Calculated properties

| formula | space group | system | method | ρλ along the c-axis [10⁻¹⁶ Ω m²] |
|---|---|---|---|---|
| PdPtGe | P4/nmm, no. 129 | keeping the PdNiGe lattice | r²SCAN | 45.95 |
| SrIrSn | P4/nmm, no. 129 | - | r²SCAN | 27.44 |
| HfVSi | P4/nmm | - | r²SCAN | 32.04 |
| ScInC | R-3m, no. 166 | keeping the ScInO lattice | GGA-PBEsol | 20.62 |